Simulation summary

1. K2Mo3As3 in P-6m2, arsenic-site phosphorus (site 1 of 2), 1-in-12 replacement: r²SCAN+D3(BJ) D(E) averaged from about 0.4 eV below to about 0.4 eV above E_F 0.483 states/eV per atom
2. Sr2Cu4Ga3Sn in P-4m2, neutral Ga vacancy (4-fold site), 30-atom cell: vdW-DF2 D(E) averaged from about 0.4 eV below to about 0.4 eV above E_F 0.471 states/eV per atom
3. Nb3MoS7Se in R3m, neutral selenium self-interstitial, 36-atom host supercell: r²SCAN+rVV10 D(E) averaged from about 0.4 eV below to about 0.4 eV above E_F 0.544 states/eV per atom
4. Ca3Mg4Sc in P4/mmm, calcium-site barium (next to 5 Ca, 8 Mg and 1 Sc), 1-in-12 replacement: DFT-LDA D(E) averaged from about 0.4 eV below to about 0.4 eV above E_F 0.917 states/eV per atom
5. Sc4SnC2Sb in P-6m2: rSCAN D(E) averaged from about 0.4 eV below to about 0.4 eV above E_F 0.309 states/eV per atom
6. CuSnBiTe3 in P21/m: vdW-DF2 D(E) averaged from about 0.4 eV below to about 0.4 eV above E_F 0.252 states/eV per atom
7. BaPd2Al3 in P6/mmm: SCAN+rVV10 D(E) averaged from about 0.4 eV below to about 0.4 eV above E_F 0.601 states/eV per atom
8. CaMgYZn in F-43m, zinc-site aluminum, 1-in-8 replacement: GGA-PBEsol D(E) averaged from about 0.4 eV below to about 0.4 eV above E_F 0.730 states/eV per atom
9. LaYPd4Al2 in P-6m2, aluminum-site cadmium, 1-in-8 replacement: GGA-PBEsol D(E) averaged from about 0.4 eV below to about 0.4 eV above E_F 0.536 states/eV per atom
10. AlB2-type CrB2, boron-site phosphorus, 6.25% P-doped: GGA-PBEsol D(E) averaged from about 0.4 eV below to about 0.4 eV above E_F 0.736 states/eV per atom, spin polarization ratio near the Fermi energy 42.27 %, total magnetization of the cell 9.403 μB, maximum local spin moment 1.214 μB
11. Hf6MnSn2 in P-62m, tin-site bismuth, 1-in-6 replacement: HSE D(E) averaged from about 0.4 eV below to about 0.4 eV above E_F 0.649 states/eV per atom
12. Ba2MgAu3Zn4 in P-4m2: optB88-vdW D(E) averaged from about 0.4 eV below to about 0.4 eV above E_F 0.494 states/eV per atom
13. ZrCoSi3 in Cmmm: GGA-PBEsol D(E) averaged from about 0.4 eV below to about 0.4 eV above E_F 0.324 states/eV per atom
14. La5Ru2Ga in Fmmm, Ca substituting for La (site 1 of 3), 1 in 20: HSE D(E) averaged from about 0.4 eV below to about 0.4 eV above E_F 0.706 states/eV per atom
15. Pd7Ag6 in R-3m: GGA-PBEsol D(E) averaged from about 0.4 eV below to about 0.4 eV above E_F 0.597 states/eV per atom
16. Sr2Rh4CuSb3 in C222, rhodium-site gold (site 1 of 3), 1-in-12 replacement: r²SCAN (remark: doubtful: it relaxed to a cell whose proportions differ from the given one's by over 8%) D(E) averaged from about 0.4 eV below to about 0.4 eV above E_F 0.617 states/eV per atom
17. Ni3PdB2 in Pm: GGA-PBEsol D(E) averaged from about 0.4 eV below to about 0.4 eV above E_F 0.507 states/eV per atom
18. V6RhCu in Pm-3, neutral Cu vacancy, 32-atom cell: r²SCAN D(E) averaged from about 0.4 eV below to about 0.4 eV above E_F 1.037 states/eV per atom
19. ordered Ge0.5Si4.5C in Pmm2, neutral vacant silicon site (site 9 of 9), 48-atom host supercell: HSE D(E) averaged from about 0.4 eV below to about 0.4 eV above E_F 0.075 states/eV per atom
20. TaSi6C7 in R3m: r²SCAN+D3(BJ)+SOC D(E) averaged from about 0.4 eV below to about 0.4 eV above E_F 0.134 states/eV per atom
21. MgCr4S8 in R-3m, chromium-site titanium (site 2 of 2), 1-in-8 replacement: HISS D(E) averaged from about 0.4 eV below to about 0.4 eV above E_F 0.152 states/eV per atom, spin polarization ratio near the Fermi energy 70.59 %, total magnetization of the cell 18 μB, maximum local spin moment 3.035 μB
22. Au6Ag15Zn10Ni2 in C2/m, intermediate defect pair: GGA-PBEsol D(E) averaged from about 0.4 eV below to about 0.4 eV above E_F 0.343 states/eV per atom
23. Sr2ScPd7P3 in I-4m2, strontium-site barium, 1-in-4 replacement: HSE D(E) averaged from about 0.4 eV below to about 0.4 eV above E_F 0.333 states/eV per atom
24. CoPtNi2Al2 in P4mm, Cu substituting for Co, 1 in 4: r²SCAN+rVV10 D(E) averaged from about 0.4 eV below to about 0.4 eV above E_F 0.614 states/eV per atom, spin polarization ratio near the Fermi energy -22.95 %, total magnetization of the cell 5.624 μB, maximum local spin moment 1.711 μB